| Crystal | Space group | Case | Functional | Remark | Result |
|---|---|---|---|---|---|
| Ta(HN(CH3)2)(N(CH3)2)4(NH) adsorbed on N-terminated ε-TaN(10-11) | - | - | rev-vdW-DF2 | - | shortest Ta_ads–Ta_surf distance 3.54 Å; closest C(ads)–Ta(surf) contact 2.78 Å; closest N(ads)–Ta(surf) contact 2.19 Å; maximum Ta–N bond distance in the adsorbate 2.50 Å; maximum C–N bond distance in the adsorbate 1.48 Å |
| a single Mo adatom on Rh(111) | - | - | RPBE | the same calculation in r2SCAN+rVV10 missed its lab check on metal adatoms | Ead, free-atom reference (negative for exothermic adsorption) -4.334 eV |
| 1.56 at.% Al-substituted Si (Fd-3m, impurity density 7.7×10²⁰ cm⁻³) | - | neutral dopants on a regular lattice, r2SCAN cell of the dopant-free crystal, SOC off | TASK on r2SCAN geometries | not checked against measurements | band velocity at the Fermi surface normalized to the undoped band's (corrected for the dopant array's band folding) 0.98; Fermi-surface spectral weight of the unfolded band 88 %; relative Al weight in the band's Fermi-surface states 3.9 %; contribution of the replaced host atom to the band at the Fermi surface before doping 1.6 % |
| reaction SiH2OC(CH3)(CHC(CH3)(O))* → acac* + SiH2* on Ni/Si-terminated NiSi(010) (axes b < a < c) | - | acac: acetylacetonate | harmonic transition-state theory on optB88-vdW//rev-vdW-DF2 | the same calculation in rev-vdW-DF2 missed its lab check on barriers | log10(kf/s⁻¹) at 200 °C 11.7; log10(kf/s⁻¹) at 300 °C 12.0; log10(kf/s⁻¹) at 400 °C 12.1; base-10 logarithm of the per-site reverse rate constant in s⁻¹ at 300 °C and unit coverages 7.0 |
| CoSi2 | Fm-3m | randomly placed Ge atoms on Si sites, 2.9 per 100 lattice sites, or 4% of the Si sites | r2SCAN on PBEsol geometries | - | approx. Co share of PDOS(EF) 78 %; approx. Si share of PDOS(EF) 20 %; approx. Ge share of PDOS(EF) 2 % |
| monoclinic HfO2 | P21/c | Br on O's site, on the O site with 3 Hf neighbours at a mean 2.08 Å, net spin 1 μB at charge 0 and 0 μB at charge -1 | HISS + one-dimensional multiphonon theory with HSE06 coupling | near or past the s-wave limit, so it only shows fast capture; such values missed their lab check badly, and real capture can be far faster | electron capture cross section by direct multiphonon emission at 300 K for the defect in charge state 0 9e-15 cm² |
| amorphous gallium-zinc oxide (1:5 Ga:Zn) | - | O vacancy holding one H (charge 0; with one electron trapped on metals) | r2SCAN meta-GGA | not checked against measurements; a learned potential made the glass; such forms are almost never the stable ones; some sites may ionize in a larger cell; some sites aren't minima in HSE06 | mean overall electron spin resonance rms line width due to In, Ga and H hyperfine structure across 11 sites 35.8 mT; rms width of the whole ESR spectrum from In, Ga and H hyperfine splittings (smallest of 11 sites) 1.0 mT; highest root-mean-square width of the overall ESR hyperfine envelope from In, Ga and H nuclei among 11 sites 86.4 mT; site-to-site scatter (1σ, 11 sites) in the standard deviation of the entire EPR pattern arising from In, Ga and H hyperfine interactions 32.8 mT |
| β-Si3N4(0001) with surface densities of 6.0 nm⁻² for NH2 and 6.0 nm⁻² for NH | - | band of the antisymmetric N-H stretch of hydrogen-bonded NH2 bonded to Si (one mode per cell) at the reacting site before the step N-MoF5* + N2H4 → N-MoF4(NHNH2)* + HF (earlier: MoF6 binds at N-H and loses F as HF; one surface proton had also moved), computational cell 1.5 nm² in area | DFT (PBEsol) | not checked against measurements; rough, from few k-points | per-cell infrared absorption intensity summed over x and y in the surface plane 73 km/mol |
| amorphous Al2O3 surface with 7.2 OH nm⁻² | - | etch step HCl(g) → Cl (held as an anion, near the surface but with no covalent bond to it) + H (on 1 OH) (HCl splitting its H-Cl bond, starting over Al and O), periodic surface cell, 1.11 nm² in area | r2SCAN+rVV10 | not checked against measurements; one patch of a glass that a learned potential made; the surface is metastable, as it has a lower form | adsorption energy before reaction (negative if bound) -0.53 eV; reaction energy from the separated reactants to the product -1.33 eV |
| gas-phase dissociation SiEt(OMe)3 → SiEt(OMe)2 + OCH3 | - | - | r2SCAN-D4//ωB97X-D3(BJ) | not checked against measurements | bond dissociation energy at 0 K 4.88 eV |
| (3 NH2 + 1 NH3) per 4 top Al atoms on AlN(0001) | - | (1-ethyl-1,4-cyclohexadiene)(ethylbenzene)ruthenium adsorbed, 1.00 nm² of surface per supercell | transition-state theory on rev-vdW-DF2//r2SCAN+rVV10 | not checked against measurements; crowded by its periodic images; the polar slab has an unscreened field | Arrhenius desorption activation energy of the intact molecule at 250 °C 0.71 eV; log10 of the molecular desorption rate constant in s⁻¹ at 150 °C 9.7; log10 of the molecular desorption rate constant in s⁻¹ at 250 °C 11.4; log10 of the molecular desorption rate constant in s⁻¹ at 350 °C 12.4 |
| Al7 N8 Sc1 | Cm | Ag incorporated on the Sc sublattice, atomically ordered alloy | r2SCAN meta-GGA | the spin is unsure | m_loc(Ag), q = +1, PAW-sphere projection 0.57 Bohr magnetons; m_loc(Ag), q = 0, PAW-sphere projection 0.46 Bohr magnetons |
| hydrogenated amorphous silicon carbide (SiC:H) with 42% H (modelled as Si40C44H60) | - | reaction Si-H + HF → Si-F + H2 of one molecule with one Si-H bond, at one 1.51 Å bond picked as typical, with the attacked Si bonded to 1 H and 3 C, and the leaving H to 1 Si | transition-state theory on r2SCAN+rVV10 | not checked against measurements; the glass is a bond-switching model; may be several orders of magnitude too high; no tunnelling or back reaction | log10 rate coefficient (s⁻¹, molecule already at the bond, 25 °C) -13.8; common logarithm of the rate per bond in s⁻¹ at sorption equilibrium with 1 bar of gas at 25 °C -14.6 |
| clean ruthenium (0001) versus OH-terminated amorphous HfO2 (6.7 OH/nm²) | - | initial uptake of (cyclopentadienyl)tris(dimethylamido)hafnium after the inhibitor butanoic acid (100 Pa; a full layer wherever it stays), at 10 Pa precursor | transition-state theory on optB88-vdW//r2SCAN+rVV10 (no better than guessing on published processes) | r2SCAN+rVV10 missed its lab check on sticking probabilities; first steps on ideal surfaces, not a film's selectivity; one patch of a glass that a learned potential made; this approach missed its lab check on selectivity; uptake on HfO2 may be too low; uptake on Ru(0001) is rough | log10 of the ratio of the uptake rate on Ru(0001) to that on HfO2 at 150 °C -21.7 |
| Ga substituting for Zr at the 180° domain wall on (010) in ferroelectric orthorhombic (Pca2_1) ZrO2 | - | locally Pbca boundary, tetragonal motif reversed, polar layers not offset, defect with charge -1 at (0, 0, 0) in the paraelectric parent cell, 54 Å² of boundary per defect | LDA on r2SCAN+rVV10 geometries | not checked against measurements; uncorrected for its images' field, which can attract the wall | binding energy of the defect to the domain wall, positive for attraction 0.001 eV; energy difference between the two domains (absolute value) 0.000 eV |
| wurtzite AlN doped with B (8.33% of all cation sites), with the dopants filling adjacent c-planes in sequence | - | no applied stress or strain, modeled with an Al44B4N48 cell | DFT (PBEsol) | the same calculation in r2SCAN+rVV10 missed its lab check | kt2 (electromechanical coupling) 7.3 % |
| Al2Y | Fd-3m | 0.2 at.% excess Al | r2SCAN + transition-state theory with r2SCAN vibrations | this method missed its lab check on diffusion in compounds; a lower path may exist | activation energy for net-transport (not tracer) diffusion of Y at 300 °C 1.15 eV; log₁₀ of the Y diffusivity for net mass transport (not the tracer diffusivity) in cm²/s at 100 °C -20.5; log₁₀ of the Y diffusivity for net mass transport (not the tracer diffusivity) in cm²/s at 300 °C -15.1; log₁₀ of the Y diffusivity for net mass transport (not the tracer diffusivity) in cm²/s at 400 °C -13.6; pre-exponential factor of the net-transport (not tracer) diffusion coefficient of Y 1e-05 cm²/s; activation volume for net-transport (non-tracer) diffusion of Y 1.18 atomic volumes |
| Al1 Sb1 | F-43m | interstitial Frank partial, b = 1/3⟨111⟩, line direction ⟨110⟩, stacking fault on (111), lowest-energy core structure found, dislocation dipole array with core separation 23 Å | dielectric-dependent r2SCAN hybrid on r2SCAN geometries | not checked against measurements; a split core, whose energy depends on the cell | total energy per unit length of dislocation line, E_core + Eel + ESF, Al/Sb core average 0.853 eV/Å |
| antipolar orthorhombic Pbca Hf0.5Zr0.5O2 with an aluminum cation fraction of 18.8% and a compensating oxygen-vacancy concentration of 4.69% of O sites | - | stress-free, Hf13Zr13Al6O61 SQS supercell, one configuration | r2SCAN+rVV10 | - | CN_eff(Al) 4.9; average bond length of Al 1.877 Å; CN_eff(Hf) 6.4; average bond length of Hf 2.117 Å; CN_eff(Zr) 6.5; average bond length of Zr 2.133 Å |
| HF2⁻-induced rupture of the Si–Cl bond of Si(OH)3-Cl in aqueous media | - | 3 added explicit waters, c(etchant) = 1 mol/L, along the associative path | ωB97M-V/SMD//B3LYP-D4 | this method missed its lab check | electronic energy of the pre-reaction complex with respect to the separated reactants -61.8 kJ/mol; ΔE_elec of TS1 (Si–F formation, H transfer) vs. separated reactants -40.5 kJ/mol; ΔE_elec of the intermediate (adduct) vs. separated reactants -73.6 kJ/mol; ΔE(TS2, Si–Cl cleavage) relative to separated reactants -74.3 kJ/mol; electronic energy ΔE of the product complex referenced to the free reactants -134.6 kJ/mol |
| single Li atom on unsupported graphene with one V_C point defect | - | - | rev-vdW-DF2 on r2SCAN+rVV10 geometries | not checked against measurements | trans-sheet penetration energy barrier measured from the as-landed position 2.69 eV |
| clean (100) surface of TiN | - | inhibitor layer of 1-hexyne (bound by BuCCH → C6H9* + ½ H2), 1.78 nm² of surface per supercell | rev-vdW-DF2//r2SCAN+rVV10 | r2SCAN+rVV10 missed its lab check on layers' densities and losses; its electronic state is in doubt | reaction energy per newly adsorbed molecule as the surface density rises from 3.9 to 4.5 molecules/nm² 0.00 eV; reaction energy per newly adsorbed molecule as the surface density rises from 4.5 to 5 molecules/nm² -0.40 eV |
| rutile SnO2 | P4_2/mnm | Mg incorporated on the Sn sublattice, charge 0, spin 1, about C2v symmetry, nucleus: Sn with 6 O at 1.99 to 2.18 Å, 2.18 Å from the atom with the most spin, mean of 2 alike | HSE06 hybrid DFT | the isotropic part lacks core polarization | Fermi contact term of the ¹¹⁹Sn hyperfine interaction 54.9 MHz; anisotropic ¹¹⁹Sn hyperfine coupling constant b (A∥ = a + 2b) 3.04 MHz |
| ligand redistribution MoCl5(g) + SiH2Cl2(g) → MoHCl4(g) + SiHCl3(g) | - | - | PBE0-D3(BJ)//ωB97X-D3(BJ) | not checked against measurements | H(products) − H(reactants) at 298 K -36.6 kJ/mol |